Simulation summary

Mn substituting for Mo in MoSi2 (Fmmm) (under +0.75% of biaxial strain in the (110) plane, 1 in 9) was studied in DFT-LDA (remark: doubtful: it includes the strain energy of another functional's geometry), where its substitution energy equals 1.19 eV.